Calculated properties

crystal; space group; method; result
SnSi(PO4)2; C2/m; r²SCAN; "density-of-states mass of conduction electrons 2.7 m₀; effective conduction band density of states (300 K) 1.1e+20 cm⁻³; E_CB2 − E_CB1 0.47 eV; hole eff. mass 3.6 m₀; hole density-of-states effective mass 8.7 m₀; effective valence band density of states (300 K) 6.4e+20 cm⁻³"
orthorhombic BaBiLaO4; Imma, No. 74; r²SCAN; "density-of-states mass of conduction electrons 1.7 m₀; effective conduction band density of states (300 K) 5.4e+19 cm⁻³; E_CB2 − E_CB1 0.98 eV; hole eff. mass 1.3 m₀; hole density-of-states effective mass 2.4 m₀; effective valence band density of states (300 K) 9.2e+19 cm⁻³"
tetragonal AgBiO8Se2; I-4, No. 82; r²SCAN; "density-of-states mass of conduction electrons 0.66 m₀; effective conduction band density of states (300 K) 1.4e+19 cm⁻³; E_CB2 − E_CB1 1.36 eV; hole eff. mass 3.6 m₀; hole density-of-states effective mass 9.0 m₀; effective valence band density of states (300 K) 6.7e+20 cm⁻³"
GaGeAsSe; P3m1; r²SCAN+rVV10; "density-of-states mass of conduction electrons 0.79 m₀; effective conduction band density of states (300 K) 1.8e+19 cm⁻³; E_CB2 − E_CB1 0.76 eV; hole eff. mass 0.29 m₀; hole density-of-states effective mass 0.77 m₀; effective valence band density of states (300 K) 1.7e+19 cm⁻³"
monoclinic AgC2HgO6; C2/c, No. 15; r²SCAN; "density-of-states mass of conduction electrons 7.9 m₀; effective conduction band density of states (300 K) 5.6e+20 cm⁻³; ΔE to next CB (same spin) 0.00 eV; hole eff. mass 3.4 m₀; hole density-of-states effective mass 6.0 m₀; effective valence band density of states (300 K) 3.7e+20 cm⁻³"
C32H20N4; P-1; r²SCAN+rVV10; "density-of-states mass of conduction electrons 4.4 m₀; effective conduction band density of states (300 K) 2.3e+20 cm⁻³; E_CB2 − E_CB1 0.57 eV; hole eff. mass 2.2 m₀; hole density-of-states effective mass 3.4 m₀; effective valence band density of states (300 K) 1.6e+20 cm⁻³"
orthorhombic AsS3Sb; Pnma, No. 62; r²SCAN+rVV10; "density-of-states mass of conduction electrons 0.47 m₀; effective conduction band density of states (300 K) 8.1e+18 cm⁻³; E_CB2 − E_CB1 0.02 eV; hole eff. mass 1.0 m₀; hole density-of-states effective mass 2.4 m₀; effective valence band density of states (300 K) 9.2e+19 cm⁻³"
cubic Br6Cs2LiNp; Fm-3m, No. 225; r²SCAN+rVV10; "density-of-states mass of conduction electrons 21 m₀; effective conduction band density of states (300 K) 2.5e+21 cm⁻³; ΔE to next CB (same spin) 0.00 eV; energy distance to the bottom of the conduction band of opposite spin 0.83 eV; hole eff. mass 5.9 m₀; hole density-of-states effective mass 9.3 m₀"
Na2TiV2O6; C2/m; r²SCAN+U; "density-of-states mass of conduction electrons 2.9 m₀; effective conduction band density of states (300 K) 1.3e+20 cm⁻³; ΔE to next CB (same spin) 0.50 eV; hole eff. mass 5.0 m₀; hole density-of-states effective mass 5.3 m₀; effective valence band density of states (300 K) 3.1e+20 cm⁻³"
monoclinic GeLi2Se4Sn; Cm, No. 8; r²SCAN+rVV10; "density-of-states mass of conduction electrons 0.90 m₀; effective conduction band density of states (300 K) 2.1e+19 cm⁻³; E_CB2 − E_CB1 1.14 eV; hole eff. mass 0.56 m₀; hole density-of-states effective mass 3.1 m₀; effective valence band density of states (300 K) 1.4e+20 cm⁻³"
Ca2As3; P2/c; r²SCAN; "density-of-states mass of conduction electrons 0.60 m₀; effective conduction band density of states (300 K) 1.2e+19 cm⁻³; E_CB2 − E_CB1 0.44 eV; hole eff. mass 0.62 m₀; hole density-of-states effective mass 0.99 m₀; effective valence band density of states (300 K) 2.5e+19 cm⁻³"
monoclinic CuGaSTe; Cc, No. 9; r²SCAN; "density-of-states mass of conduction electrons 0.13 m₀; effective conduction band density of states (300 K) 1.2e+18 cm⁻³; E_CB2 − E_CB1 0.94 eV; hole eff. mass 0.50 m₀; hole density-of-states effective mass 0.62 m₀; effective valence band density of states (300 K) 1.2e+19 cm⁻³"
NaLiRuCl6; P-31c; r²SCAN; "density-of-states mass of conduction electrons 11 m₀; effective conduction band density of states (300 K) 9.4e+20 cm⁻³; ΔE to next CB (same spin) 0.00 eV; hole eff. mass 12 m₀; hole density-of-states effective mass 7.0 m₀; effective valence band density of states (300 K) 4.6e+20 cm⁻³"
monoclinic SiBCNH3Cl5; P21/m, No. 11; r²SCAN+rVV10; "density-of-states mass of conduction electrons 5.9 m₀; effective conduction band density of states (300 K) 3.6e+20 cm⁻³; E_CB2 − E_CB1 0.06 eV; hole eff. mass 3.9 m₀; hole density-of-states effective mass 4.7 m₀; effective valence band density of states (300 K) 2.6e+20 cm⁻³"
rhombohedral O11P3RuSi; R-3c, No. 167; r²SCAN; "density-of-states mass of conduction electrons 15 m₀; effective conduction band density of states (300 K) 1.4e+21 cm⁻³; ΔE to next CB (same spin) 0.00 eV; hole eff. mass 11 m₀; hole density-of-states effective mass 9.8 m₀; effective valence band density of states (300 K) 7.7e+20 cm⁻³"
tetragonal MnRbSb; P4/nmm, No. 129; r²SCAN+rVV10; "density-of-states mass of conduction electrons 3.0 m₀; effective conduction band density of states (300 K) 1.3e+20 cm⁻³; ΔE to next CB (same spin) 0.00 eV; hole eff. mass 0.84 m₀; hole density-of-states effective mass 2.5 m₀; effective valence band density of states (300 K) 1e+20 cm⁻³"
tetragonal BiCu2F8Na; I422, No. 97; r²SCAN; "density-of-states mass of conduction electrons 19 m₀; effective conduction band density of states (300 K) 2.1e+21 cm⁻³; ΔE to next CB (same spin) 0.00 eV; hole eff. mass 42 m₀; hole density-of-states effective mass 18 m₀; effective valence band density of states (300 K) 2e+21 cm⁻³"
rhombohedral In3Na3O8Rh; R-3m, No. 166; r²SCAN; "density-of-states mass of conduction electrons 3.4 m₀; effective conduction band density of states (300 K) 1.6e+20 cm⁻³; ΔE to next CB (same spin) 2.05 eV; energy distance to the bottom of the conduction band of opposite spin 1.98 eV; hole eff. mass 8.3 m₀; hole density-of-states effective mass 13 m₀"
monoclinic Ag2CdSSiTe3; Cm, No. 8; r²SCAN+rVV10; "density-of-states mass of conduction electrons 0.14 m₀; effective conduction band density of states (300 K) 1.3e+18 cm⁻³; E_CB2 − E_CB1 1.03 eV; hole eff. mass 0.61 m₀; hole density-of-states effective mass 1.1 m₀; effective valence band density of states (300 K) 2.9e+19 cm⁻³"
monoclinic CeKO12P4; P21, No. 4; r²SCAN+U; "density-of-states mass of conduction electrons 30 m₀; effective conduction band density of states (300 K) 4.2e+21 cm⁻³; ΔE to next CB (same spin) 0.00 eV; energy distance to the bottom of the conduction band of opposite spin 0.85 eV; hole density-of-states effective mass 25 m₀; effective valence band density of states (300 K) 3.2e+21 cm⁻³"
monoclinic AgO8W2Y; C2/m, No. 12; r²SCAN; "density-of-states mass of conduction electrons 5.6 m₀; effective conduction band density of states (300 K) 3.3e+20 cm⁻³; E_CB2 − E_CB1 0.11 eV; hole eff. mass 3.2 m₀; hole density-of-states effective mass 6.0 m₀; effective valence band density of states (300 K) 3.6e+20 cm⁻³"
trigonal Rb3CmV2O8; P-3m1, No. 164; r²SCAN; "density-of-states mass of conduction electrons 2.6 m₀; effective conduction band density of states (300 K) 1.1e+20 cm⁻³; ΔE to next CB (same spin) 0.00 eV; hole eff. mass 10 m₀; hole density-of-states effective mass 11 m₀; effective valence band density of states (300 K) 8.8e+20 cm⁻³"
CsRbGeO2Se; C2/m; r²SCAN+rVV10; "density-of-states mass of conduction electrons 0.41 m₀; effective conduction band density of states (300 K) 6.5e+18 cm⁻³; E_CB2 − E_CB1 1.70 eV; hole eff. mass 4.5 m₀; hole density-of-states effective mass 6.8 m₀; effective valence band density of states (300 K) 4.5e+20 cm⁻³"
orthorhombic Ba2BiO6V; Cmc21, No. 36; r²SCAN; "density-of-states mass of conduction electrons 2.5 m₀; effective conduction band density of states (300 K) 1e+20 cm⁻³; E_CB2 − E_CB1 0.15 eV; hole eff. mass 5.0 m₀; hole density-of-states effective mass 6.9 m₀; effective valence band density of states (300 K) 4.5e+20 cm⁻³"